Computed values

HSE06 on r2SCAN+rVV10 geometries run on a free-standing (100) film of 6 cation layers cut from antipolar orthorhombic (Pbca) HfO2, indexed on a 10.0 × 5.2 × 5.0 Å cell, bare (remark: not checked against measurements) finished: E_surf (mean of both faces) = 1.95 J/m2, energy above the bulk monoclinic (P21/c) polymorph = 591.5 meV per cation, parent-crystal ΔE vs. bulk monoclinic (P21/c) = 57.8 meV per cation, magnitude of the vacuum potential step across the slab = 0.00 eV
r2SCAN+rVV10 run on free-standing (111) slab of monoclinic (P21/c) ZrO2 with 5 cation layers, each surface carrying 3 added HCl per 49 Å² (remark: not checked against measurements) finished: E_surf (mean of both faces, relative to the crystal and free HCl at 0 K) = 0.05 J/m2, energy above the monoclinic bulk (space group P21/c), with HCl referenced to the free molecule at 0 K = 14.1 meV per cation, integral adsorption energy per HCl, starting from the uncovered film (negative for exothermic uptake) = -1.561 eV
r2SCAN on r2SCAN+rVV10 geometries run on freestanding (010)-oriented Hf0.5Zr0.5O2 thin film 6 cation layers thick, cut from the ferroelectric orthorhombic Pca2_1 phase, peroxide-forming O adatoms at a coverage of 1 per 27 Å² on each side, polar axis along [001], Hf and Zr on alternating planes (remark: not checked against measurements) finished: E_surf (mean of both faces, relative to the crystal and free O2 at 0 K) = 2.01 J/m2, energy above the monoclinic bulk (space group P21/c), with O2 referenced to the free molecule at 0 K = 610.6 meV per cation, parent-crystal ΔE vs. bulk monoclinic (P21/c) = 54.6 meV per cation, energy of the peroxide-bearing film minus that of the bare film and the O2 consumed, per added O = 0.084 eV, magnitude of the vacuum potential step across the slab = 0.11 eV